Computed values

- K₅NaS₃ in P-62m, hexagonal: DFT (r2SCAN) (remark: doubtful: it includes the strain energy of another functional's geometry) enthalpy of formation -1.1 eV per atom
- CdCuO2 in P3m1: DFT (LDA) average DOS within approximately ±0.2 eV of the Fermi level 0.724 states/eV per atom, mean Fermi velocity ⟨v_F⟩ 1.923 10⁵ m/s